formula & symmetry & case & theory & remark & isotropic ⁶⁹Ga hyperfine coupling a [MHz] & axial ⁶⁹Ga hyperfine coupling b (A∥ = a + 2b) [MHz] \\
\hline
wurtzite GaN & P63mc & Be on Ga's site next to a vacancy of Ga, charge -2, spin 1, about C1 symmetry, nucleus: Ga with 4 N at 1.92 to 1.97 Å, 1.92 Å from the atom with the most spin & PBEsol on HSE06 geometries & the isotropic part lacks core polarization & -53.2 & 0.89 \\